Calculated properties

PBE gives PbSrSn2O6 (space group Fm-3m) a Poisson's ratio (Hill average) of 0.257, a longitudinal speed of sound in a polycrystal of 5.878 km/s, a transverse speed of sound in a polycrystal of 3.363 km/s and an elastic Debye temperature of 463.0 K. PBEsol predicts that SrZrAs₂ (space group R3̄m) has a density of 5.667 g/cm³, a mean distance to the nearest neighbour of 2.821 Å, a lattice constant a of 3.979 Å, a lattice constant c of 21.08 Å and a mean distance from the As site to its 6 nearest neighbours of 2.899 Å. PBE gives titanium orthosilicate (TiSiO₄) (space group C2) (biaxial ε_∥ = -1%, (001) plane) (remark: doubtful) a hole mass (harmonic mean over directions) of 1.922 m_e. PBEsol predicts that PZT 50/50 (Pb₂ZrTiO₆) (space group P4mm) has an energy relative to the Pmm2 structure of -9.18 meV/atom. PBEsol predicts that Li7Sn2 (space group Cmmm) has a calculated band gap of 0.0 eV. PBEsol predicts that SnHfO4 (space group I41/a) has an electron effective mass of 0.38 electron masses. BLYP gives Cs2NiAuF6 (space group Fm-3m) a magnetic moment of 0.1 μB per atom. PBE gives InScO3 (space group P3m1) (remark: doubtful) a hole mass (harmonic mean over directions) of 1.086 m_e.